Calculated properties

According to r²SCAN, an In atom (bonded to 6 O at 2.13 to 2.55 Å) in amorphous InGaZnO4 of low density (5.53 g/cm³) (defect-free, quenched sample 1) (remark: such values missed their lab check, which had only other elements; a learned potential made the glass; the sign means little, as η is near 1) has a ¹¹⁵In NQCC (C_Q) of 163 MHz and an electric field gradient asymmetry parameter of 0.90.